First-principles data

We ran r²SCAN+rVV10 on Si0.5Ge0.5(100)(2×1) with one H on each dimer atom and 2.4 HCl per nm² adsorbed onto it (1.23 nm² slab cell) (remark: a rebuilt layer, which a real surface needn't reach; one random arrangement of the alloy) and found that its mean H-Ge bond length (added H bonded to 1 Ge) is 1.536 Å.